DFT results

Task: estimate the DFT (r2SCAN) result for tetragonal CaCl2.
Answer: enthalpy of formation -2.72 eV per atom
Measurements on CaCl2 (Pnnm) find a formation enthalpy of -795.4 kJ/mol (298 K).

Task: estimate the BLYP result for Ga2La4O [I4/mmm].
Answer: enthalpy of formation -1.16 eV per atom

Q: What does PET-MAD-S 1.6+D3(BJ) (machine-learned potential) give for Rh3P3I5Cl [P31m]?
A: The enthalpy of formation is -0.55 eV per atom.

Task: estimate the DFT (PBEsol) result for KLaHf2O6 [P4/mmm].
Answer: enthalpy of formation -3.38 eV per atom

Q: What does PET-OMat-S (machine-learned potential) give for ordered Mg0.75Zn0.25S0.25Te0.75 [R3m]?
A: The enthalpy of formation is -0.86 eV per atom.

Task: estimate the TPSS result for In2SnGeTe6 [P31m] (remark: doubtful: it includes the strain energy of another functional's geometry).
Answer: enthalpy of formation -0.19 eV per atom

Q: What does PET-OMAD-S (machine-learned potential) give for Hg3Cd3Se2Te4 [Cm]?
A: The enthalpy of formation is -0.30 eV per atom.

Task: estimate the hybrid DFT (HSE06) result for TiAsH [F-43m].
Answer: enthalpy of formation -0.02 eV per atom

Task: estimate the PET-OMat-S (machine-learned potential) result for SrCa3S4 [P4/mmm].
Answer: enthalpy of formation -2.14 eV per atom

Q: What does hybrid DFT (HSE06) give for Zn2IrAl [I-4m2] (remark: doubtful: it includes the strain energy of another functional's geometry)?
A: The enthalpy of formation is -0.46 eV per atom.

Q: What does GAM give for Ga4N3Sb [Pm]?
A: The enthalpy of formation is 0.10 eV per atom.

Task: estimate the DFT (r2SCAN) result for InSc2Y3N6 [Cmmm].
Answer: enthalpy of formation -1.67 eV per atom

Task: estimate the hybrid DFT (HSE06) result for TiWTaC3 [P3m1].
Answer: enthalpy of formation -0.56 eV per atom

Task: estimate the DFT (LDA) result for ordered Mg0.25Hg0.75Te [P-43m].
Answer: enthalpy of formation -0.30 eV per atom

Task: estimate the DFT (PBEsol) result for cubic double perovskite NbAlSr2O6.
Answer: enthalpy of formation -3.15 eV per atom

Q: What does DFT (PBEsol) give for ordered Ga0.2Al0.8As [Imm2]?
A: The enthalpy of formation is -0.41 eV per atom.